Calculations on the (11-20) surface of NaFeH3 (space group P63/mmc) (10.0 Å film) with HSE06 (remark: doubtful: it includes the strain energy of another functional's geometry) yield an E$_{surf}$ of -0.32 J/m^2. With r2SCAN+D3(BJ), we obtain for a (10$\bar{1}$1)-oriented BaGa$_{3}$ surface (space group P6$_{3}$/mmc) (slab thickness = 7.3 Å) (remark: doubtful: it includes the strain energy of another functional's geometry) an E$_{surf}$ of 0.70 J/m^2. Calculations on a (110)-oriented PdAl$_{4}$Si surface (space group I4$_{1}$/amd) (slab thickness = 10.5 Å) with r2SCAN+SOC (remark: doubtful: it includes the strain energy of another functional's geometry) yield an E$_{surf}$ of 1.15 J/m^2. Calculations on a (110)-oriented ScRhCoIn surface (space group F$\bar{4}$3m) (slab thickness = 6.6 Å) with r²SCAN yield an E$_{surf}$ of 1.71 J/m^2. With PBEsol, we obtain for a (110)-oriented AgAl$_{3}$ surface (space group P4/nmm) (slab thickness = 6.1 Å) an E$_{surf}$ of 1.12 J/m^2. Calculations on a (010)-oriented Sr$_{2}$LuNbO$_{6}$ double perovskite surface (slab thickness = 11.6 Å) with r²SCAN yield an E$_{surf}$ of 1.28 J/m^2. With PBEsol, we obtain for a (010)-oriented ZrTi$_{3}$N$_{2}$ surface (space group Amm2) (slab thickness = 10.4 Å) an E$_{surf}$ of 2.35 J/m^2. Calculations on a (101)-oriented MnRh$_{5}$In$_{4}$ surface (space group P4/mmm) (slab thickness = 6.2 Å) with MACE-MPA-0 (machine-learned potential) yield an E$_{surf}$ of 1.76 J/m^2. With MACE-MPA-0 (machine-learned potential), we obtain for a (100)-oriented Tb$_{2}$Ni$_{2}$Sn surface (space group P4/mbm) (slab thickness = 7.2 Å) an E$_{surf}$ of 1.16 J/m^2. With LDA, we obtain for a (010)-oriented LiC$_{2}$HO$_{2}$ surface (space group P$\bar{1}$) (slab thickness = 9.4 Å) (remark: doubtful: it includes the strain energy of another functional's geometry) an E$_{surf}$ of 0.34 J/m^2. With SevenNet-l3i5 (machine-learned potential), we obtain for a (110)-oriented Hf$_{5}$CN$_{4}$ surface (space group C2/m) (slab thickness = 9.1 Å) an E$_{surf}$ of 2.28 J/m^2. Calculations on the (101) surface of Zr3Ir (space group I-42m) (12.5 Å film) with PBEsol yield an E$_{surf}$ of 1.93 J/m^2. Calculations on a (110)-oriented MgPtPdAl surface (space group F$\bar{4}$3m) (slab thickness = 8.7 Å) with optB88-vdW (remark: doubtful: it includes the strain energy of another functional's geometry) yield an E$_{surf}$ of 1.32 J/m^2. With mBEEF, we obtain for a (100)-oriented BeZn$_{4}$S$_{5}$ surface (space group I$\bar{4}$m2) (slab thickness = 7.4 Å) (remark: doubtful: it includes the strain energy of another functional's geometry) an E$_{surf}$ of 0.45 J/m^2. Calculations on a (010)-oriented Pd$_{8}$AuIn$_{2}$ surface (space group Immm) (slab thickness = 10.6 Å) with BLYP (remark: doubtful: it includes the strain energy of another functional's geometry) yield an E$_{surf}$ of 0.93 J/m^2. Calculations on a (100)-oriented Ti$_{2}$Al$_{5}$ surface (space group C2/m) (slab thickness = 5.7 Å) with HSE06 (remark: doubtful: it includes the strain energy of another functional's geometry) yield an E$_{surf}$ of 1.98 J/m^2.